Simulation summary

VCoSi (space group F-43m), +3% uniaxial strain along [001], other dimensions held by GGA-PBE => calculated band-gap energy 0.49 eV
vacancy-ordered double perovskite Cs$_{2}$SnI$_{6}$, +2% uniaxial strain along [001] by PBE+D3(BJ) (remark: without LO-TO splitting) => highest optical phonon frequency at Γ 151 cm-1
CuSbBr$_{2}$I$_{2}$ (space group P2/m), at 1.5 GPa by LDA+U (remark: doubtful) => electron band mass 0.35 m0
GeSi2 (space group P3m1), -2.4% biaxial strain in the (11-20) plane, other dimensions held by GFN1-xTB (tight binding) (remark: doubtful: the gap is so narrow that the bands may be crossed or inverted) => calculated minimum direct band gap 1.045 eV
CdZnTe2 (space group P3m1), +1.5% biaxial strain in the (0001) plane by WC => hole effective mass (harmonic mean over directions) 0.139 m0
TaSSe (space group R3m) by PBE+D3(BJ) => ΔH$_{f}$ -0.99 eV per atom
ordered Sn$_{1.5}$Ge$_{0.5}$C (space group P6$_{3}$mc) by PET-OMat-S (machine-learned potential) => ΔH$_{f}$ 0.72 eV per atom
CoAuAs$_{2}$S$_{2}$ (space group P2$_{1}$), +3% biaxial strain in the (010) plane, other dimensions held by optB88-vdW => electronic density of states near the Fermi level (within about 0.4 eV) 0.549 states/eV per atom
HgI2, sheet by GGA-PBE => electron band mass 0.46 m0
MnAgAl$_{4}$ (space group I4/mmm) by GGA-PBE => magnetic moment per atom 0.19 μB per atom
LuNi$_{5}$ (space group P6/mmm), +2.25% shear strain between [0001] and [11-20] by GGA-PBE => average nearest-neighbour interatomic distance 2.469 Å, distance from nickel to the closest atom in its first coordination shell 2.400 Å, longest Ni–X distance (X = first-shell neighbor) 2.445 Å
SrPbZr$_{2}$O$_{6}$ (space group Pmm2) by MACE-MPA-0 (machine-learned potential) => cell volume per atom 15.1 Å3/atom
Pd$_{3}$Ni$_{3}$In$_{2}$Sb$_{2}$ (space group Pmm2) by GGA-PBEsol => cell volume per atom 17.0 Å3/atom
MnFe$_{3}$ (space group P4/mmm) by GGA-PBEsol => length of lattice vector a 2.766 Å, unit-cell edge length c 5.622 Å, crystal density 8.586 g cm⁻³, average nearest-neighbour interatomic distance 2.406 Å, distance from manganese to the closest atom in its first coordination shell 2.403 Å, longest Mn–X distance (X = first-shell neighbor) 2.403 Å
Ag$_{3}$Au$_{2}$InSn$_{2}$ (space group Pm), -1.6% uniaxial strain along [001] by GGA-PBEsol => electronic density of states near the Fermi level (within about 0.2 eV) 0.304 states/eV per atom, strain energy per atom 0.297 meV atom⁻¹, uniaxial stress (+ tensile, − compressive) -0.369 GPa
Mn3Co6Al2Sb (space group P-3m1) by GGA-PBEsol => magnetic moment per atom 1.17 μB per atom
MgGeP$_{2}$ (space group I-42d) by PBE+U => calculated minimum direct band gap 1.540 eV; vs lab value: MgGeP2 (sphalerite, F-43m): band gap 2.0 eV
Zr2CN (space group P3m1) by RPBE (remark: doubtful: it includes the strain energy of another functional's geometry) => energy relative to the P-3m1 ordering -17.22 meV atom⁻¹
Cd$_{2}$SbCl (space group P3m1) by GGA-PBEsol => electronic density of states near the Fermi level (within about 0.2 eV) 0.229 states/eV per atom, Fermi-surface average of v$_{F}$ 6.419 10⁵ m/s
Ga$_{6}$AlSb$_{7}$ (space group Imm2), at 3 GPa by LAK => cell volume per atom 29.1 Å3/atom
ordered Sr$_{0.5}$Ca$_{0.5}$Hf$_{0.5}$Ti$_{0.5}$O$_{3}$ (space group F-43m), on the lattice of SrCaHfZrO6 by r²SCAN => average nearest-neighbour interatomic distance 2.198 Å, avg. NN distance at the Ti site (6 neighbors) 2.010 Å
Cs$_{2}$YAsSe (space group P-6m2), +2% biaxial strain in the (0001) plane by DFT-LDA => strain energy per atom 7.499 meV atom⁻¹, average of the two in-plane principal stresses (tension taken as positive) 1.535 GPa
HfPtS$_{4}$ (space group P2/m), +1.5% biaxial strain in the (100) plane, other dimensions held by PBE+D3(BJ) => lowest q = 0 optical phonon frequency ν$_{opt}$ (minus sign if imaginary) -75.38 cm-1
InGa2As3 (space group I-4m2), +1.2% biaxial strain in the (001) plane by GGA-PBE => cell volume per atom 26.0 Å3/atom
ordered Sn$_{0.375}$Si$_{0.125}$Ge$_{0.5}$ (space group R3), +2% biaxial strain in the (0001) plane by GFN1-xTB (tight binding) => strain energy per atom 3.499 meV atom⁻¹, average of the two in-plane principal stresses (tension taken as positive) 1.145 GPa
PbZnTe2 (space group R-3m), on the lattice of PbCdTe2 by rSCAN (remark: doubtful) => electronic density of states near the Fermi level (within about 0.2 eV) 0.086 states/eV per atom
Ag$_{3}$Cu$_{3}$Bi$_{2}$ (space group Pmm2), +3% biaxial strain in the (001) plane by optB88-vdW => electronic density of states near the Fermi level (within about 0.2 eV) 0.385 states/eV per atom
CdSnP$_{2}$ chalcopyrite by PET-OMat-S (machine-learned potential) => K$_{0}$ 55 GPa
alpha-quartz SiO$_{2}$ (space group P3$_{2}$21), +2.4% biaxial strain in the (10-10) plane, other dimensions held by HSE06@PBE => calculated band-gap energy 7.29 eV; vs lab value: unstrained SiO2 (quartz, P3121): band gap 9.0 eV (approximate)
Sn5Ge4Si (space group R3m) by GGA-PBEsol => length of lattice vector a 4.302 Å, unit-cell edge length c 53.05 Å, crystal density 5.344 g cm⁻³, average nearest-neighbour interatomic distance 2.582 Å
Co$_{2}$PBr (space group P-6m2) by MACE-MPA-0 (machine-learned potential) => cell volume per atom 15.2 Å3/atom
SnGeSi2O8 (space group Cmmm) by GGA-PBEsol => hole effective mass (harmonic mean over directions) 1.339 m0